Calculations on an O atom (in C2H4O2; bonded to H and C; donating an H bond to O) of reacted acetic acid (turned into C3H7O2 (with CH3 from the slab, on Si)) on amorphous SiO2 with 2.1 OSiMe3 and 2.1 OH per nm² (coverage 0.69 per nm²) with r2SCAN+rVV10 (remark: one small patch, and a learned potential made the glass; the surface is metastable, as it has a lower form; other products may be lower) yield a bond length O-H of 0.97 Å, a bond length O-C of 1.41 Å, a hydrogen-bond length from H to its acceptor (donated to O) of 1.94 Å and a height above the adsorbate-free surface's top heavy atom of -0.4 Å.
With r2SCAN+rVV10, we obtain for a surface O atom (bonded to H, and to C of the adsorbate; donating an H bond to O; 1.1 Å below the adsorbate-free surface's top heavy atom) beside reacted HCHO (turned into CH3O2 (with OH from the slab, on Al)) on OH-terminated amorphous Al₂O₃ (7.2 OH nm⁻²) (coverage 0.90 per nm²) (remark: one small patch, and a learned potential made the glass; the surface is metastable, as it has a lower form; other products may be lower) a bond length O-H of 0.97 Å, a bond length O-C (to the adsorbate) of 1.45 Å and a hydrogen-bond length from H to its acceptor (donated to O) of 2.04 Å.
Calculations on a surface O atom (bonded to H and Hf; accepting an H bond from O, donating an H bond to O; 1.5 Å below the surface's top heavy atom; one of 2 alike) of amorphous HfO2 with 6.7 OH per nm² with r2SCAN+rVV10 (remark: one small patch, and a learned potential made the glass) yield a bond length O-H of 0.97 Å, a bond length O-Hf of 2.00 Å, a hydrogen-bond length from H to its acceptor (accepted from O) of 2.18 Å and a hydrogen-bond length from H to its acceptor (donated to O) of 2.19 Å.